Computed values

titanium nitride [Fm-3m], ordered alloy with Mn substituting for 1 of 8 Ti atoms, neutral Ti7MnN8 cell of symmetry Fm-3m by RPBE -> mean lattice constant a (of the host's cell) 4.282 Å
tungsten [Im-3m], ordered alloy with Ir substituting for 1 of 16 W atoms, neutral W15Ir cell of symmetry Pm-3m by PBEsol -> mean lattice constant a (of the host's cell) 3.148 Å